Computed values

Crystal & System & Theory & Remark & ⁶⁷Zn quadrupole coupling constant (C_Q) [MHz] \\
\hline
amorphous InGaZnO4 of low density (5.53 g/cm³) & Zn atom (bonded to 4 O; 3.88 Å from the defect) at interstitial H (charge -1; as H on metal; nearest metals Zn at 1.6 Å, Zn at 1.7 Å, In at 2.3 Å, Ga at 3.3 Å and Zn at 3.5 Å) & LAK on r2SCAN geometries & such values missed their lab check; a learned potential made the glass; usually not the lowest form at this charge; the sign means little, as η is near 1 & 18.4 \\